| Crystal | Case | Method | Remark | E − E_Pca2_1 [meV per formula unit] |
|---|---|---|---|---|
| Hf0.75Zr0.25O2 in the antipolar Pbca structure with a cation-site Ti doping level of 6.25% | relaxed lattice parameters and positions (zero stress), one Hf23Zr7Ti2O64 SQS, no configurational averaging | PBEsol | not checked against measurements | -13.5 |
| monoclinic P21/c HfO2 with 6.25% cation-site Li doping and 4.69% of O sites vacant for charge compensation | relaxed lattice parameters and positions (zero stress), one Hf30Li2O61 SQS, no configurational averaging | r2SCAN+rVV10 | not checked against measurements | -40.4 |
| tetragonal (P42/nmc) ZrO2 with Ho on 6.25% of the cation sites and compensating vacancies on 1.56% of the O sites | stress-free, one quasi-random Zr30Ho2O63 cell | r2SCAN | the same calculation in r2SCAN+rVV10 missed its lab check | 3.9 |
| tetragonal (P42/nmc) ZrO2 with N on 1.56% of the anion sites and H on 1.56% of the anion sites | stress-free, Zr32O62NH cell | LDA | the same calculation in r2SCAN+rVV10 missed its lab check | 8.0 |
| monoclinic (P21/c) HfO2 with Gd on 12.5% and Si on 6.25% of cation sites and compensating vacancies on 3.12% of O sites | relaxed lattice parameters and positions (zero stress), one Hf26Gd4Si2O62 SQS, no configurational averaging | PBEsol | not checked against measurements; the polar phase is strongly distorted | -19.0 |
| antipolar orthorhombic (Pbca) Hf0.5Zr0.5O2 with Y on 6.25% of the cation sites and W on 3.12% of the cation sites | stress-free, one quasi-random Zr15Hf14Y2WO64 cell | r2SCAN | not checked against measurements | -12.2 |
| Al,H-codoped t-HfO2 (P42/nmc) with 3.12% Al on the cation sublattice and 1.56% H on the anion sublattice | relaxed lattice parameters and positions (zero stress), one Hf31AlO63H SQS, no configurational averaging | PBEsol | the same calculation in r2SCAN+rVV10 missed its lab check; the tetragonal cell is distorted, and is tetragonal only on average | 52.6 |
| sodium-doped tetragonal Hf0.5Zr0.5O2 (space group P42/nmc) with Na on 6.25% of its cation sites and compensating vacancies on 4.69% of its O sites | relaxed lattice parameters and positions (zero stress), one Hf15Zr15Na2O61 SQS, no configurational averaging | r2SCAN+rVV10 | this method missed its lab check; the tetragonal cell is distorted, and is tetragonal only on average | -52.5 |
| nonpolar orthorhombic Pbcn HfO2 co-doped with 6.25% Gd on the cation sublattice and 3.12% F on the anion sublattice | relaxed lattice parameters and positions (zero stress), one Hf30Gd2O62F2 SQS, no configurational averaging | r2SCAN+rVV10 | not checked against measurements | 75.4 |
| antipolar o-HfO2 (Pbca) with 3.12% of cation sites occupied by Sc and 3.12% by P | relaxed lattice parameters and positions (zero stress), one Hf30ScPO64 SQS, no configurational averaging | LDA | not checked against measurements | -5.1 |
| Hf0.25Zr0.75O2 with the monoclinic P21/c structure and 6.25% cationic substitution by Si | relaxed lattice parameters and positions (zero stress), one Zr23Hf7Si2O64 SQS, no configurational averaging | LDA | not checked against measurements; a more distorted form of the stress-free polar phase is lower | -29.6 |
| monoclinic Hf0.5Zr0.5O2 (P21/c) alloyed with Sc and P at 3.12% and 3.12% of the metal sites, respectively | relaxed lattice parameters and positions (zero stress), one Hf15Zr15ScPO64 SQS, no configurational averaging | r2SCAN+rVV10 | not checked against measurements | -28.7 |
| Al,Cl-codoped t-Hf0.5Zr0.5O2 (P42/nmc) with 6.25% Al on the cation sublattice and 3.12% Cl on the anion sublattice | relaxed lattice parameters and positions (zero stress), one Hf15Zr15Al2O62Cl2 SQS, no configurational averaging | HSE06 on r2SCAN+rVV10 geometries | the same calculation in r2SCAN+rVV10 missed its lab check | 27.6 |
| gadolinium-doped tetragonal Hf0.75Zr0.25O2 (space group P42/nmc) with Gd on 12.5% of its cation sites and compensating vacancies on 3.12% of its O sites | relaxed lattice parameters and positions (zero stress), one Hf21Zr7Gd4O62 SQS, no configurational averaging | PBEsol | the same calculation in r2SCAN+rVV10 missed its lab check; nearer to cubic than to tetragonal | -6.0 |
| tetragonal (P42/nmc) HfO2 with Sc on 9.38% of the cation sites and P on 9.38% of the cation sites | stress-free, one quasi-random Hf26Sc3P3O64 cell | LDA | the same calculation in r2SCAN+rVV10 missed its lab check; the tetragonal cell is distorted, and is tetragonal only on average | -127.5 |
| antipolar orthorhombic (Pbca) ZrO2 with Sc on 12.5% of the cation sites and W on 6.25% of the cation sites | stress-free, one quasi-random Zr26Sc4W2O64 cell | LDA | not checked against measurements | -9.8 |
| P21/c-phase Hf0.5Zr0.5O2 with 3.12% of the cation sites taken by Y and 1.56% of the anion sites taken by H | relaxed lattice parameters and positions (zero stress), one Zr16Hf15YO63H SQS, no configurational averaging | r2SCAN | not checked against measurements | -52.0 |
| Mg-doped antipolar orthorhombic Pbca Hf0.25Zr0.75O2 with 3.12% Mg on the cation sites and 1.56% charge-compensating O vacancies on the O sites | relaxed lattice parameters and positions (zero stress), one Zr24Hf7MgO63 SQS, no configurational averaging | PBEsol | not checked against measurements | -9.8 |
| antipolar orthorhombic (Pbca) HfO2 with La on 12.5% of the cation sites and compensating vacancies on 3.12% of the O sites, with the dopants clustered on neighbouring sites | Hf28La4O62 periodic cell, no epitaxial constraint, relaxed lattice | PBEsol | not checked against measurements; the polar phase is strongly distorted | -13.3 |
| antipolar orthorhombic (Pbca) HfO2 with Eu on 12.5% of the cation sites and compensating vacancies on 3.12% of the O sites | stress-free, one quasi-random Hf28Eu4O62 cell | PBEsol | not checked against measurements | -1.9 |